Simulation summary

1. bare Ta(110) slab, surface Ta atom (bonded to 10 Ta, and to Ru of the adsorbate; 0.1 Å above the adsorbate-free surface's top heavy atom; one of 2 alike) beside the adsorbed product of the step RuCp2 → Ru(C5H5)* + C5H5*, coverage 0.81 per nm²: r²SCAN ΔSCF on r²SCAN+rVV10 geometries (remark: its lab check passed, but had no case like this; the product may have lower forms) Ta 4f7/2 core-level binding energy (CLBE, Fermi-level reference, aligned to one measured peak) 22.19 eV, XPS chemical shift of Ta 4f7/2 from the substrate component 0.63 eV, initial-state contribution to the substrate-referenced tantalum 4f7/2 binding-energy shift 0.75 eV, Ta 4f7/2 XPS shift due to final-state effects, measured from the substrate's own peak -0.12 eV
2. h-BN, nitrogen on the boron site, net spin 1 μB at charge +1 and 0 μB at charge 0: DD-r²SCAN (+1/0) level relative to the valence band maximum 2.60 eV, (+1/0) level's depth below the conduction band minimum 4.13 eV
3. amorphous Ga2O3 (a-Ga2O3), O atom (neighbours Ga at 1.86 Å (which has 5 O), Ga at 1.92 Å (6 O), Ga at 1.95 Å (5 O)), defect-free, quenched sample 7, 1 eV broadening, energy scale calibrated to ZnO's measured peak: r²SCAN with a full core hole (remark: not checked against measurements; a learned potential made the glass) absolute height of the 1st of 3 peaks in the oxygen K-edge absorption spectrum 1.02 Mb, oxygen K-edge photoabsorption cross section at peak 2 of 3 0.83 Mb, σ_peak (O K-edge XAS, peak 3 of 3) 0.81 Mb
4. non-crystalline Hf2Si2O5N2, one He atom, at one cell's lowest site, centred 2.6 Å from the nearest atom of the undisturbed glass, closest contact He to O 2.64 Å, at rest: r²SCAN+rVV10 (remark: a learned potential made the glass) net Bader charge of the helium atom -0.02 e, max. glass-atom displacement 0.05 Å, strain energy E_strain of the host glass 0.00 eV
5. baddeleyite-type HfO2, complex formed by a tungsten-on-hafnium substitution and the hafnium vacancy, charge -3, spin 1/2, about C1 symmetry, nucleus: Hf with 7 O at 2.06 to 2.25 Å, 3.48 Å from the atom with the most spin: r²SCAN on HSE06 geometries (remark: hardly checked against measurements for such a metal; the isotropic part lacks core polarization) isotropic hyperfine coupling constant of ¹⁷⁷Hf 9.56 MHz, ¹⁷⁷Hf dipolar HFC A_dip (A∥ = A_iso + 2A_dip) -0.20 MHz
6. ZrHfO4 (#7), complex formed by a strontium-on-hafnium substitution and a strontium-on-hafnium substitution, polar orthorhombic phase, Hf and Zr in alternate (001) planes, charge -1, spin 1/2, about C1 symmetry, nucleus: Hf with 7 O at 2.03 to 2.22 Å, 2.11 Å from the atom with the most spin: r²SCAN on HSE06 geometries (remark: this charge is never the stable one) Voronoi spin population of the atom -0.012 electrons
7. amorphous indium-zinc oxide (5:1 In:Zn), O atom (bonded to 4 In at 2.05 to 2.20 Å), defect-free, quenched sample 5: r²SCAN with semicore states (remark: such values missed their lab check; a learned potential made the glass) ¹⁷O C_Q 2.81 MHz
8. Si(111) slab bearing a single chemisorbed OH on every top-layer atom, band of the torsion of OH bonded to Si (2 modes per cell) at the reacting site before the step O-H* + MoO2Cl2 → O-MoO2Cl* + HCl, 1.2 nm² cell: r²SCAN+rVV10 (remark: an idealized termination; less sure, as it couples to atoms that were held) lowest harmonic normal-mode frequency within the band 325 1/cm, harmonic wavenumber of the highest mode in the band 332 1/cm
9. HF2⁻ attack on a GaCl2(H2O)-OGa(OH)2(H2O) cluster representing Ga2O3 with Ga–O bond rupture in aqueous medium, 3 further explicit waters, etchant at 1 mol/L, a path on which the metal first binds the new group: LC-ωPBE-D3(BJ)/SMD//B3LYP-D4 (remark: this method missed its lab check; another path, with a much lower barrier, may be taken instead; the metal has fewer neighbors than in many solids, so may react far more easily than its film; the metal may hold too few waters; ωB97M-V's barriers on metals are below measured ones; forms with a further bridge, which can be much lower, were left out) Gibbs free energy barrier at 25 °C (largest rise from the reactants or any preceding minimum) 30.5 kJ mol⁻¹, lg(k/s⁻¹) per bond from Eyring theory at 25 °C and c(etchant) = 1 mol/L 7.5
10. hydroxylated wurtzite ZnO(0001), with 5.6 bridging OH per nm², Cl atom (in Cl4Ta; bonded to Ta; Cl-Ta 2.33 Å; one of 2 alike) of reacted TaCl5 (split into Cl4Ta (on O and Zn) and Cl (on Zn)), coverage 0.92 per nm²: PBEsol ΔSCF on r²SCAN+rVV10 geometries (remark: not checked against measurements; the slab has an unscreened polarization field; other products may be lower) Cl 2p3/2 CLS relative to gas-phase TaCl5 (Cl bonded to Ta, averaged over 5 atoms) -4.03 eV
11. oxidation of the Ge–Ge bond in the germanium cluster model GeH(OH)2–GeH3 by ClO⁻ in aqueous solution, 3 further explicit waters, etchant at 1 mol/L, multistep oxidation: PBE0-D3(BJ)/SMD//B3LYP-D4 (remark: this method missed its lab check) Gibbs free energy of the reactant complex relative to the separated reactants at 25 °C 19.1 kJ mol⁻¹, G_rel of the intermediate (adduct, 25 °C, separated reactants as reference) 39.3 kJ mol⁻¹, Gibbs energy of the second transition state relative to the separated reactants (Ge-O forms, Ge-Ge breaks and O-Cl breaks, 25 °C) 72.7 kJ/mol, ΔG of the product complex vs. separated reactants (25 °C) -331.2 kJ mol⁻¹
12. α-cristobalite SiO2(101) with 4.9 Q³ silanols/nm², C atom (in C2H8NSi; bonded to 3 H and N; one of 2 alike) of the adsorbed product of the step O-SiH(NMe2)2* → O-SiH2(NMe2)* + MeN=CH2 (earlier: SiH(NMe2)3 binds at O-H and loses NMe2 as HNMe2), coverage 0.61 per nm²: r²SCAN ΔSCF on r²SCAN+rVV10 geometries (remark: not checked against measurements; the product may have lower forms) C 1s core-electron binding energy shift (ΔCEBE) from C attached to 3 H and one N in gaseous (Me2N)3SiH 0.26 eV